Computed values

silicon, substitutional Sc, charge 0, spin 1/2, about Cs symmetry, nucleus: Si with 4 Si at 2.35 to 2.36 Å, 5.56 Å from the atom with the most spin, mean of 3 alike by r²SCAN on HSE06 geometries (remark: sensitive to the k-mesh) -> net spin on the atom (in its Voronoi cell) 0.022 electrons